amorphous In-Ga-Zn oxide (In:Ga:Zn = 3:1:1), O atom (neighbours Zn at 1.96 Å (which has 4 O), Zn at 1.98 Å (5 O), Zn at 2.11 Å (4 O), In at 2.14 Å (5 O); 2.5 Å from the defect) at interstitial H (charge -1; as H on metal; nearest metals Ga at 1.7 Å, In at 1.8 Å, Zn at 2.7 Å, In at 3.2 Å and In at 3.3 Å) by LAK ΔSCF on r²SCAN geometries (remark: not checked against measurements; a learned potential made the glass; usually not the lowest form at this charge; without the cell's charged background, about 0.2 eV higher per unit of positive charge) → O 1s binding energy relative to the average for oxygen in the defect-free film -0.69 eV
bare Cu(111), ordered monolayer of the amine C6H7N (R-NH2 → RNH2*, R = phenyl), 3.64 molecules per nm², 1 per cell by rev-vdW-DF2 → mean count of surface attachment bonds 1 per molecule, bond distance between the adsorbate N and the surface Cu 2.25 Å